First-principles data

According to DFT (PBEsol), SrAg2Te2 (001) [C2/c] (10.1 Å film) has an IP of 4.80 eV.
According to r2SCAN+SOC, CdZn3S2Te2 (11-20) [P3m1] (6.2 Å film) has an IP of 5.68 eV.
At the HSE03 level, FrLiHgSe2 (100) [I-4m2] (6.6 Å film) shows an IP of 4.81 eV.
According to DFT (PBEsol), Pb3SnSe4 (010) [C2/m] (8.6 Å film) has an IP of 4.52 eV.
According to mBEEF, Sr2In2O5 (100) [C2/m] (14.4 Å film) has an IP of 4.25 eV.
According to HSE06 hybrid DFT, RbSrCl3 (001) [Pnma] (7.6 Å film) has an IP of 7.56 eV.
According to r2SCAN meta-GGA, a (001)-oriented surface of SrCrO4 (strontium chromate) [I41/a] (12.3 Å film) has an IP of 7.30 eV.
At the DFT (PBEsol) level, CdSn4Se5 (100) [I4/m] (18.6 Å film) shows an IP of 4.17 eV.